Crystal, Symmetry, Functional, vF (rms) [10⁵ m/s], Drude plasma frequency for E ∥ a [eV], "ħω_p,b [eV]", c-axis plasma energy ħω_p [eV]
Pd5CdP, "P4/mmm, no. 123", r2SCAN meta-GGA, 6.43, 4.42, 4.42, 4.78